{"compound": "MoVC2", "space_group": "R-3m", "method": "DFT-r2SCAN", "density [g/cm³]": 7.30, "energy above competing phases [meV/atom]": 99, "cohesive energy [eV/atom]": 6.67, "states at Fermi level [per eV per atom]": 0.37}
{"compound": "SrY3HfN5", "space_group": "C2/m", "method": "DFT-r2SCAN", "density [g/cm³]": 6.89, "energy above competing phases [meV/atom]": 28, "cohesive energy [eV/atom]": 6.24}
{"compound": "CoScZrO5", "space_group": "P21/c", "method": "r²SCAN+U", "density [g/cm³]": 5.27, "energy above competing phases [meV/atom]": 58}
{"compound": "ZnSr2I6", "space_group": "P-1", "method": "DFT-r2SCAN", "density [g/cm³]": 4.29, "energy above competing phases [meV/atom]": 50, "cohesive energy [eV/atom]": 2.89}
{"compound": "lutetium monoxide", "space_group": "Fm-3m", "method": "DFT-r2SCAN", "density [g/cm³]": 12.34, "cohesive energy [eV/atom]": 6.42, "states at Fermi level [per eV per atom]": 0.363}
{"compound": "ruthenium oxide", "space_group": "P42/mnm", "method": "r²SCAN+rVV10", "density [g/cm³]": 7.08, "cohesive energy [eV/atom]": 5.37, "states at Fermi level [per eV per atom]": 0.379, "observed": "density 6.97 g/cm³ (tetragonal, relative density), cohesive energy 5.02 eV per atom (heats of formation)"}
{"compound": "GaVO3", "space_group": "P-1", "method": "r²SCAN+U", "density [g/cm³]": 5.15}
{"compound": "LaY2H6", "space_group": "P-62m", "method": "DFT-r2SCAN", "density [g/cm³]": 4.89, "energy above competing phases [meV/atom]": 238, "cohesive energy [eV/atom]": 3.45, "states at Fermi level [per eV per atom]": 0.41}